DFT results

Mg₂HgTe₃ (Imm2) was studied in AM05, where its hole mass (harmonic mean over directions) equals 0.289 m_e, its shear modulus (Hill average) equals 12.67 GPa, its Young's modulus (Hill average) equals 34.13 GPa, its Poisson's ratio (Hill average) equals 0.346 and its longitudinal speed of sound in a polycrystal equals 3.284 km/s.

Within HSE, ZrAgGe2 (P4/nmm) is found to have a volume of 18.0 Å³ per atom.

Co₇RuTa₄ (P2/m) was studied in GGA-PBEsol, where its volume equals 12.6 Å³ per atom.

BaP2O4H4 (Ccce) (-0.5% uniaxial strain along [001]) was studied in GW (G0W0@PBEsol), where its calculated smallest direct gap equals 7.713 eV.

Within rev-vdW-DF2, TaZrS₂Te₂ (P3m1) (uniaxial strain ∥ [11̄00]: -3.6%) is found to have a volume of 23.8 Å³ per atom.

Within GGA-PBEsol, CsRbReO4 (I-4) (remark: doubtful: two programs disagree under PBEsol) is found to have a largest spin moment on one atom of 0.557 μB.

DyRuNi (Imma) (-2.4% biaxial strain in the (100) plane) was studied in PET-OMat-S (machine-learned potential), where its volume equals 16.1 Å³ per atom.

Within r2SCAN+D3(BJ), carbon dioxide (P4₂/mnm) is found to have an energy relative to the Pnma structure of -3.49 meV/atom.

trinickel tetraselenide (R3̄m) (fixed Pt₃Se₄ cell) was studied in vdW-DF-cx, where its density of states within about 0.2 eV of the Fermi level equals 0.579 states/eV per atom.

hexagonal cesium nickel fluoride (P6₃/mmc) (ISPIN = 1) was studied in SCAN0 (remark: doubtful: it includes the strain energy of another functional's geometry), where its energy relative to the ferromagnetic start equals 4355 meV per Ni atom.

Within SCAN, C₆H₆IN (P2₁/m) (remark: doubtful: it includes the strain energy of another functional's geometry) is found to have a formation energy of -0.05 eV per atom.

CuCoIrW (F4̄3m) was studied in MGGAC (remark: doubtful), where its density of states within about 0.2 eV of the Fermi level equals 0.539 states/eV per atom and its largest spin moment on one atom equals 1.469 μB.